Simulation summary

When arsenic triselenide (As2Se3) in No. 12 (external pressure of 3 GPa) is calculated with B3LYP, the calculated smallest direct gap is 1.408 eV. Experiment gives As2Se3 (phase not stated) at ambient pressure a smallest direct gap of 2.0 eV (single crystal, 300 K, optical absorption).